Computed values

Task: estimate the DFT-LDA result for trigonal Ga2AlAs3(11-20) surface in No. 156 (4.0 Å film).
Answer: conduction band minimum below the vacuum level 3.79 eV

Task: estimate the DFT (PBE) result for the (010) surface of NbVO5 in Cm (5.5 Å film).
Answer: conduction band minimum below the vacuum level 4.57 eV

Task: estimate the vdW-DF-C09 result for the (001) surface plane of galena (lead monosulfide) in No. 225 (5.9 Å film).
Answer: conduction band minimum below the vacuum level 2.87 eV
When PbS (Fm-3m) is measured, the electron affinity is 4.6 eV (300 K).

Task: estimate the HSE06@PBE result for corundum-type diindium trioxide(0001) surface (9.7 Å film).
Answer: conduction band minimum below the vacuum level 4.90 eV
In experiments on In2O3 (Ia-3), the electron affinity is 4.5 eV.

Task: estimate the HSE06@PBE result for a free-standing 2D crystal of orthorhombic ordered W0.5Mo0.5O3 in No. 26 (1 layer) (remark: doubtful).
Answer: conduction band minimum below the vacuum level 7.18 eV

Q: What does DFT (PBEsol) give for a (11-20) slab of ordered Ga0.5Al0.5N (about 8 Å thick, with In for the outermost Ga)?
A: The conduction band minimum below the vacuum level is 3.90 eV.

Q: What does r2SCAN meta-GGA give for a free-standing 2D crystal of hexagonal boron monophosphide in No. 194 (1 layer)?
A: The conduction band minimum below the vacuum level is 4.19 eV.

Task: estimate the DFT (PBE) result for monoclinic TaNO(001) surface in No. 12 (6.4 Å film).
Answer: conduction band minimum below the vacuum level 4.04 eV

Q: What does HSE06 hybrid DFT give for the (11-20) surface of ferroelectric LiTaO3 in R3c (5.2 Å film)?
A: The conduction band minimum below the vacuum level is 1.94 eV.

Q: What does DFT (PBEsol) give for wurtzite indium monophosphide(10-10) surface (3.6 Å film)?
A: The conduction band minimum below the vacuum level is 3.49 eV.
Measurements on InP (F-43m) find an electron affinity of 4.4 eV (approximate value).

Task: estimate the HSE03 result for a sheet of Sc6Se3Te2S4 (remark: doubtful).
Answer: conduction band minimum below the vacuum level 4.65 eV

Task: estimate the HSE06@PBE result for hexagonal KCaCO3F(11-20) surface in No. 187 (12.9 Å film).
Answer: conduction band minimum below the vacuum level 1.48 eV